S substituting for Cu at the metastable form of the Σ5 (310)[001] symmetric tilt grain boundary in θ-CuAl2 (substituting for Cu 1.0 Å from the boundary plane, one solute atom per 0.91 nm²) was studied in r²SCAN (remark: not checked against measurements; the solute relaxes over 1 Å off that site), where its solute binding energy relative to a substitutional site in bulk CuAl2, negative if bound equals -1.23 eV.